Calculated properties

HISS predicts that the (110) surface plane of Mg<sub>2</sub>ZnS<sub>2</sub>Se (#36) (film 6.0 angstroms in thickness) has an EA of 2.84 eV.

hybrid DFT (HSE06) gives Ni on the Pd site in PdCu<sub>7</sub> (#225) (sublattice concentration 1/4) a DOS within ~0.4 eV of E<sub>F</sub> of 0.189 states/eV per atom.

DFT (PBEsol) gives LaBiO<sub>4</sub> (#15) an absorption edge at α = 10 μm⁻¹ of 2.022 eV, a reflectivity at 589 nm of 22.05 %, a n(589 nm) of 2.663, an optical extinction coefficient at a wavelength of 589 nm of 0.498, a n(193 nm) of 2.366 and an optical extinction coefficient at a wavelength of 193 nm of 1.263.

r²SCAN+rVV10 gives Co on the Fe site (8-fold site) in Fe<sub>5</sub>Ge<sub>3</sub> (#193) (sublattice concentration 1/20) (remark: doubtful: it includes the strain energy of another functional's geometry) a substitution energy of -0.09 eV.

RS-DDH gives a neutral Sc-on-Al antisite (site 2 of 2) in ScIn<sub>2</sub>Al<sub>2</sub>N<sub>5</sub> (#8) (periodic cell with 30 atoms) a theoretical maximum bandgap in the neighbourhood of the Fermi energy of 3.073 eV and a theoretical energy gap between occupied and unoccupied states of 3.073 eV.

WC gives a thin film exposing the (001) face of RhAsTe (thickness ≈ 12 Å, Sb substituted for the outermost As) an EA of 4.65 eV.

PBEsol+D3(BJ) gives As<sub>3</sub>PTe<sub>6</sub> (#8) (remark: doubtful: it includes the strain energy of another functional's geometry) an enthalpy of formation of 0.11 eV per atom.

DFT (r2SCAN) predicts that a thin film exposing the (110) face of Co<sub>4</sub>Cu (around 12 Å thick, {210} surface in the parent cubic setting, substitutional Pt on the outermost Co sites) has a net magnetic moment μ of 1.33 μB per atom.

HISS predicts that a thin film exposing the (001) face of Ni<sub>2</sub>Al<sub>5</sub> (ca. 10 Å thick) has an E<sub>vac</sub> − E<sub>F</sub> of 4.49 eV.

DFT (r2SCAN) gives a neutral Al-on-As antisite (site 1 of 7) in InAl<sub>7</sub>As<sub>7</sub>Sb (#8) (48-atom simulation cell, with respect to the elemental phases) (remark: doubtful) a formation energy E<sub>f</sub> of 4.03 eV.

PET-OMat-S (machine-learned potential) predicts that CsK<sub>3</sub>Na<sub>4</sub>Se<sub>2</sub>Te<sub>2</sub> (#107) has an incompressibility of 17 GPa.

DFT (PBEsol) predicts that the (010) surface plane of PtPd<sub>4</sub>Bi (#12) (film 8.5 angstroms in thickness) has a specific surface energy of 1.68 J/m2.